Computed values

gallium zinc oxide (amorphous, 5 Ga per 1 Zn), Ga atom (bonded to 4 O; 3.14 Å from the defect) at an O vacancy with one H 2.2 Å away (charge -1; as H on metal; the missing O was bonded to 2 Ga and 1 Zn; the metals nearest to the vacant site are Ga at 1.6 Å, Ga at 1.7 Å, Zn at 2.4 Å, Ga at 3.0 Å and Ga at 3.1 Å) by r2SCAN (remark: such values missed their lab check; a learned potential made the glass; metals trap two of the electrons) → gallium-71 quadrupolar coupling C_Q -12.6 MHz, asymmetry parameter η of the electric field gradient tensor 0.77
aqueous equilibrium [Au(SO4)(H2O)]⁻ + SO4²⁻ ⇌ [Au(SO4)2]³⁻ + H2O, ligand, in any protonation state: sulfate by LC-ωPBE-D3(BJ)/SMD//B3LYP-D4 with no outer waters (remark: the same calculation in ωB97M-V/SMD missed its lab check; the method's mean absolute error on like measurements is 10.4 log units) → log K for binding at 25 °C 5.6
reaction Mo(cyclo[CCHCHCHCH])* → Mo* + cyclo[CCHCHCHCH]* on Mo/N-terminated β-Mo2N(001) by optB88-vdW//rev-vdW-DF2 (remark: this method puts whole depositions too far uphill) → ΔE of reaction with adsorbates at infinite separation 0.58 eV
the reaction Ni(CH2CHCH2)2(g) + 11 AlH(CH3)2(g) → NiAl3(s) + 2 Al(CH2CHCH2)(CH3)2(g) + 6 Al(CH3)3(g) + 11/2 H2(g) by r2SCAN+rVV10//rev-vdW-DF2 (remark: this method missed its lab check, putting depositions too far uphill) → ΔEel for the reaction -8.07 eV, ΔG_rxn (200 °C, each gas at 1 bar) -7.53 eV, ΔG_rxn (300 °C, each gas at 1 bar) -7.48 eV, ΔG_rxn (400 °C, each gas at 1 bar) -7.43 eV